Simulation summary

Crystal & Space group & System & Method & Remark & E_form [eV] \\
\hline
tetragonal HfTiZnGa & I-4m2 & neutral hafnium monovacancy, 32-atom cell, chemical potentials of the pure elements & r²SCAN & - & 1.71 \\
orthorhombic TiMo3S6Se2 & Pmm2 & neutral selenium monovacancy, 48-atom cell, chemical potentials of the pure elements & MACE-MPA-0 (machine-learned potential) & doubtful: it includes the strain energy of another functional's geometry & 2.26 \\
tetragonal Sc2ZrIr9 & P4/mmm & neutral iridium monovacancy (site 3 of 4), 24-atom cell, chemical potentials of the pure elements & r²SCAN & - & 2.45 \\
triclinic Y6RuI10 & P-1 & neutral interstitial oxygen, 34-atom cell, chemical potentials of the pure elements & r²SCAN & doubtful: the cells may be in different spin or electronic states, so their differences needn't come from the stated change & -5.28 \\
rhombohedral Li4OsH6 & R-3c & neutral osmium-on-lithium antisite (6-fold site), 44-atom cell, chemical potentials of the pure elements & GGA-PBEsol & - & 4.37 \\
orthorhombic La5Ir2Sn & Fmmm & neutral tin self-interstitial, 32-atom cell, chemical potentials of the pure elements & HSE & doubtful: it includes the strain energy of another functional's geometry & -0.42 \\
HgBa2CuO4 & P4/mmm & neutral Li interstitial, 32-atom cell, from the pure elements & GGA-PBEsol & - & -0.28 \\
monoclinic Ca5MgS6 & C2/m & neutral calcium monovacancy (site 1 of 3), 36-atom cell, chemical potentials of the pure elements & SevenNet-0 (machine-learned potential) & - & 5.75 \\
tetragonal Ca2Zn4AlGe3 & P-4m2 & neutral germanium-on-aluminum antisite, 40-atom cell, chemical potentials of the pure elements & vdW-DF-cx & doubtful: it includes the strain energy of another functional's geometry & 0.07 \\
triclinic ordered Si0.5Ge0.1875Sn0.3125 & P1 & neutral silicon monovacancy (site 1 of 8), 32-atom cell, chemical potentials of the pure elements & SevenNet-l3i5 (machine-learned potential) & - & 0.64 \\
monoclinic RhPt2Cu8 & C2/m & neutral interstitial carbon, 33-atom cell, chemical potentials of the pure elements & PET-OMat-S (machine-learned potential) & - & 1.69 \\
cubic potassium bismuthate (KBiO3) & Pn-3 & neutral potassium monovacancy (3-fold site), 60-atom cell, chemical potentials of the pure elements & r²SCAN+D4 & - & 5.02 \\